PET-OMAD-S (machine-learned potential) predicts that Na2CdBr3Cl in Amm2, orthorhombic has a G_VRH of 8.56 GPa, an E_VRH of 21.61 GPa, a highest Γ-point phonon frequency of the simulation cell of 187.2 1/cm, a formation energy referenced to the Cmmm phases of Na2CdBr4 and Na2CdCl4 of 5.533 meV/atom, a Poisson's ratio (Voigt–Reuss–Hill average) of 0.262 and a vL (polycrystal) of 2.703 km s⁻¹.
PET-OMat-S+D3(BJ) (machine-learned potential) gives HfTiSnSe3S3 in Cm a G_VRH of 21.85 GPa, an E_VRH of 55.07 GPa, a highest Γ-point phonon frequency of the simulation cell of 322.1 1/cm and a Poisson's ratio (Voigt–Reuss–Hill average) of 0.260.
PBEsol gives Na2LiNb3Rh3In3 in Imm2, orthorhombic a G_VRH of 61.00 GPa, an E_VRH of 159.5 GPa, a highest Γ-point phonon frequency of the simulation cell of 410.6 1/cm, a formation energy referenced to the F-43m phases of LiNbRhIn and NaNbRhIn of 4.642 meV/atom, a Poisson's ratio (Voigt–Reuss–Hill average) of 0.308 and a vL (polycrystal) of 5.125 km s⁻¹.
MACE-MPA-0 (machine-learned potential) gives Hf3TiPd2 in P4mm a G_VRH of 51.03 GPa, an E_VRH of 136.6 GPa, an elastic tensor component C11 of 207.2 GPa, an elastic tensor component C12 of 85.13 GPa, an elastic tensor component C13 of 126.4 GPa and an elastic tensor component C33 of 180.5 GPa.
PET-OMat-S (machine-learned potential) predicts that VCr2Mn in I4/mmm, tetragonal has a G_VRH of 108.1 GPa, an E_VRH of 277.3 GPa, an elastic tensor component C11 of 350.6 GPa, an elastic tensor component C12 of 172.6 GPa, an elastic tensor component C13 of 114.7 GPa and an elastic tensor component C33 of 409.1 GPa.
SevenNet-0 (machine-learned potential) predicts that AlGaS3 in Cc, monoclinic has a G_VRH of 14.94 GPa, an E_VRH of 37.89 GPa, a highest Γ-point phonon frequency of the simulation cell of 454.6 1/cm, a formation energy referenced to the I41md phases of Ga2S3 and Al2S3 of 1.464 meV/atom, a Poisson's ratio (Voigt–Reuss–Hill average) of 0.268 and a vL (polycrystal) of 4.305 km s⁻¹.
MACE-MPA-0 (machine-learned potential) gives CoNiAs in Pnma, orthorhombic a G_VRH of 34.80 GPa, an E_VRH of 98.11 GPa, a Poisson's ratio (Voigt–Reuss–Hill average) of 0.410, a vL (polycrystal) of 5.133 km s⁻¹, an isotropic aggregate VS of 2.007 km s⁻¹ and a θD^el of 293.1 K.
SevenNet-l3i5 (machine-learned potential) gives SrMn2Ge2 in Fmmm, orthorhombic (remark: doubtful: it relaxed to a cell whose proportions differ from the given one's by over 8%) a G_VRH of 31.98 GPa, an E_VRH of 79.40 GPa, an elastic tensor component C11 of 102.0 GPa, an elastic tensor component C12 of 15.79 GPa, an elastic tensor component C13 of 40.10 GPa and an elastic tensor component C33 of 66.24 GPa.
PBEsol gives ordered Hg0.2Zn0.8S0.2Te0.8 in R3m, rhombohedral a G_VRH of 20.83 GPa, an E_VRH of 54.95 GPa, an elastic tensor component C11 of 79.65 GPa, an elastic tensor component C12 of 35.28 GPa, an elastic tensor component C13 of 32.42 GPa and an elastic tensor component C33 of 96.41 GPa.
PET-OMat-S (machine-learned potential) predicts that Fe2Mn in P-3m1, trigonal has a G_VRH of 75.38 GPa, an E_VRH of 199.3 GPa, an elastic tensor component C11 of 328.7 GPa, an elastic tensor component C12 of 136.7 GPa, an elastic tensor component C13 of 106.2 GPa and an elastic tensor component C33 of 324.8 GPa.
SevenNet-0 (machine-learned potential) predicts that ordered Sc2S2.5Se0.5 in C2/m, monoclinic has a G_VRH of 23.70 GPa, an E_VRH of 59.88 GPa, a Poisson's ratio (Voigt–Reuss–Hill average) of 0.263, a vL (polycrystal) of 4.890 km s⁻¹, an isotropic aggregate VS of 2.772 km s⁻¹ and a θD^el of 324.7 K.
MACE-MPA-0 (machine-learned potential) gives K2Pd3Te4 in Fmmm a G_VRH of 4.61 GPa, an E_VRH of 12.79 GPa, a Poisson's ratio (Voigt–Reuss–Hill average) of 0.386, a vL (polycrystal) of 2.130 km s⁻¹, an isotropic aggregate VS of 0.918 km s⁻¹ and a θD^el of 98.73 K.